formula & space group & case & functional & remark & result \\
\hline
the gas-phase reaction Zr(N(CH3)2)3Cp → Zr(CH3NCH2)(N(CH3)2)Cp + HN(CH3)2 & - & - & PBE0-D3(BJ) & the same calculation in ωB97M-V missed its lab check on main-group barriers; the saddle lies below the separated products & activation enthalpy at 298 K (one step) 115.6 kJ/mol; activation entropy at 298 K and 1 bar (one step) -20 J/(mol K) \\
an O vacancy near the interface of orthorhombic Hf0.5Zr0.5O2(100) on amorphous SiO2 & - & 3.3 Å into the amorphous SiO2 from interface 2, at a site bonded to 2 Si, Fermi level at the VBM of orthorhombic Hf0.5Zr0.5O2, against O2 molecules & HISS & one site in one model; not checked against measurements & formation energy (charge +2) 1.66 eV; formation energy (charge +1) 4.50 eV; formation energy (charge 0) 5.90 eV \\
annealed fcc Ir(100) surface with 7.6 randomly deposited C atoms per nm² & - & average of 2 samples, 118 Å² surface supercell & PBEsol + Boltzmann transport & the same calculation in r2SCAN missed its lab check & diffuseness 1 - p of electron scattering (share of drift momentum lost, 0 if specular) 0.683; added resistivity times thickness per surface of a thick film 5.01 μΩ cm nm \\
wurtzite GaN doped with 45.8% Sc on the cation sites & - & cell and ions relaxed to zero stress, one Ga$_{26}$Sc$_{22}$N$_{48}$ SQS cell, single ferroelectric domain & HSE06 & the same calculation in r2SCAN+rVV10 missed its lab check & piezoelectric constant d33 21.2 pm/V; piezoelectric constant d31 -7.7 pm/V; piezoelectric constant d15 -2.5 pm/V; piezoelectric constant d33,f of a clamped film (along c) 10.88 pm/V \\
bare α-Al2O3(0001) & - & C atom (in CH3; bonded to 3 H, and to Al of the surface) of reacted SiHMe3 (split into C2H7Si (on Al and O) and CH3 (on Al)), coverage 0.73 per nm² & HSE06 ΔSCF on r2SCAN+rVV10 geometries & not checked against measurements; other products may be lower & core-level C 1s binding-energy shift (relative to C bonded to 3 H and Si in gaseous SiHMe3) -1.80 eV \\
initially bare Rh(100), after adsorbing 3.5 O per nm² & - & removal of one surface atom as RhO2(g), 1.15 nm² cell & r2SCAN+rVV10 & not checked against measurements; an upper bound; its electronic state is in doubt & removal energy (at the easiest site found, with any ligands taken from the surface) 7.49 eV \\
amorphous InGaZnO$_4$ (a-InGaZnO$_4$) & - & Zn atom (neighbours O at 1.88, 1.95 and 2.01 Å; nearest metal In at 2.99 Å; 1.8 Å from the defect) at an O vacancy (charge +1; the missing O was bonded to 3 In and 1 Zn; nearest metals Zn at 1.8 Å, In at 2.0 Å, In at 2.3 Å, In at 2.5 Å and Ga at 3.6 Å) & HSE06 on r2SCAN geometries & not checked against measurements; a learned potential made the glass; the isotropic part lacks core polarization; this form is never the stable one in HSE06 & isotropic ⁶⁷Zn hyperfine coupling 151 MHz; principal ⁶⁷Zn hyperfine value (smallest in size) 143 MHz; principal ⁶⁷Zn hyperfine value (middle in size) 145 MHz; principal ⁶⁷Zn hyperfine value (largest in size) 165 MHz \\
diamond-cubic Ge & Fd-3m & Cr on Ge's site, in its lowest form at each charge & HSE06 & a doubtful electronic state; a charge isn't stable at this strain & change in formation energy at a hydrostatic volume change of +1.5% (charge -2, Fermi level at the valence band top) -56 meV; change in formation energy at -2% biaxial strain in the (001) plane in the most favourable orientation (charge -2, Fermi level at the valence band top) -213 meV; change in formation energy at +2% biaxial strain in the (001) plane in the most favourable orientation (charge -2, Fermi level at the valence band top) -612 meV; change in formation energy at -1% strain under uniaxial stress along [110] in the most favourable orientation (charge -2, Fermi level at the valence band top) -148 meV; change in formation energy at +1% strain under uniaxial stress along [110] in the most favourable orientation (charge -2, Fermi level at the valence band top) -150 meV \\
GaN & - & complex formed by germanium substituting for gallium and a gallium vacancy (GeGa–VGa), spin-1 center in the 0 charge state, symmetry close to C1 & r2SCAN on HSE06 geometries & - & net spin on all the Ga atoms -0.04 electrons; net spin on all the Ge atoms 0.00 electrons; net spin on all the N atoms 2.04 electrons \\
[WO$_2$Cl(OH)(H$_2$O)$_2$] dissolved in water & - & distorted octahedral, S = 0 & ωB97M-V/SMD//B3LYP-D4 with no outer waters & - & intrinsic atomic orbital charge on W 1.95 e; intrinsic atomic orbital charge on the Cl ligand -0.51 e; mean intrinsic atomic orbital charge per water ligand 0.15 e; mean intrinsic atomic orbital charge per oxo ligand -0.67 e; intrinsic atomic orbital charge on the hydroxide ligand -0.39 e; intrinsic atomic orbital charge on the most positive H 0.441 e \\
shorted metal-ferroelectric-metal structure of Pca2_1 Hf$_{0.5}$Zr$_{0.5}$O$_2$(001) with B-terminated TiB$_2$(0001) as top and bottom electrodes & - & 8 cation layers thick, ordered alloy, AlB$_2$-type TiB$_2$ strained to match the film, abrupt interfaces, single domain, polarization relative to cubic fluorite & LDA on r2SCAN+rVV10 geometries & the same calculation in HSE06 missed its lab check & electron barrier (interface that the polarization points away from) 1.80 eV; electron barrier (interface that the polarization points toward) 2.36 eV; hole barrier (interface that the polarization points away from) 2.25 eV; hole barrier (interface that the polarization points toward) 1.68 eV \\
[Ti(C$_4$H$_3$O$_5$)(OH)(H$_2$O)$_2$] dissolved in water & - & octahedral, singlet, ligand bound by 1 alcohol O and 2 carboxyl O; ligand, in any protonation state: L-malate & ωB97M-V/SMD//B3LYP-D4 with 12 explicit outer waters & - & total intrinsic atomic orbital charge on the outer waters 0.12 e \\